Computed values

LDA run on monoclinic GeSSe (P21/c, #14) finished: electron effective mass m* = 0.69 mₑ
r²SCAN run on monoclinic GaInAg2GeO6 (C2, #5) finished: electron effective mass m* = 0.39 mₑ
GGA-PBEsol run on monoclinic sodium thallium bromide Na3Tl2Br5 (C2/m, #12) (remark: doubtful) finished: electron effective mass m* = 0.67 mₑ
HSE06 run on monoclinic potassium mercury telluride K2HgTe2 (C2/m, #12) finished: electron effective mass m* = 0.32 mₑ